DFT results

formula, space group, case, theory, result, experimental value
MoWSi₄, Cmmm, -, PET-OMat-S (machine-learned potential), formation energy -0.41 eV per atom, -
AgMo, P4/nmm, -, GGA-PBEsol, V/N 16.2 Å^3/atom, -
zinc-blende cadmium(II) telluride, -, under biaxial strain of +1.5% in the (001) plane, HSE, theoretical bandgap 1.49 eV, unstrained CdTe (F-43m): band gap 1.5 eV (bulk)
Al₃InN₄, Cm, -, GGA-PBE, mixing energy relative to InN and AlN in the P63mc structure 83.36 meV atom⁻¹, -